compound & symmetry & case & functional & remark & result \\
\hline
Mg1 Se4 Sn2 Zn1 & Pm, no. 6 & 1 + 1 superlattice & SevenNet-l3i5 (machine-learned potential) & - & Voigt–Reuss–Hill shear modulus 8.36 GPa; E$_{VRH}$ 22.27 GPa \\
Mg3 P4 Sb2 & P-43m, no. 215 & - & PET-OMAD-S (machine-learned potential) & - & Voigt–Reuss–Hill shear modulus 7.34 GPa; E$_{VRH}$ 21.06 GPa; elastic stiffness constant C$_{11}$ 71.51 GPa; elastic stiffness constant C$_{12}$ 44.40 GPa; elastic stiffness constant C$_{44}$ 4.74 GPa; Poisson's ratio (Voigt–Reuss–Hill average) 0.434 \\
As4 Mo2 Ta1 W1 & Pmm2, no. 25 & - & SevenNet-l3i5 (machine-learned potential) & - & Debye temperature from elastic wave velocities 291.5 K \\
Bi1 Cl2 O2 Y1 & P2$_1$/m, no. 11 & 2 + 2 superlattice & DFT-LDA & - & E$_{form}$ -2.5 eV atom⁻¹ \\
S1 Se1 W1 & - & atomically thin sheet & DFT-LDA & doubtful & ionization potential 6.0 eV \\
gallium(II) selenide (GaSe) & - & atomically thin sheet, two layers, turned 180°, Se over Se & r2SCAN meta-GGA & - & EA 3.7 eV \\
gallium(II) sulfide (GaS) & - & atomically thin sheet, two layers, parallel, S over S & HSE06@PBE & - & calculated E$_g$ (direct) 3.399 eV \\
Bi1 S3 Sb1 & - & atomically thin sheet, two layers, turned 180°, S over S & HSEsol & - & calculated E$_g$ 1.2 eV \\
Ge2 S5 Sb2 & - & atomically thin sheet & rev-vdW-DF2 & - & E$_{form}$ -0.3 eV atom⁻¹ \\
Zr2NbNiSi4 & Pm & - & GGA-PBE & - & DOS within ~0.4 eV of E$_F$ 0.469 states/eV per atom \\
manganese arsenide (MnAs) & Pnma, no. 62 & - & GGA-PBEsol & - & mean atomic volume 14 Å³ per atom \\
TiMo2RuN2 & Imm2 & - & GGA-PBEsol & - & DOS within ~0.4 eV of E$_F$ 0.572 states/eV per atom \\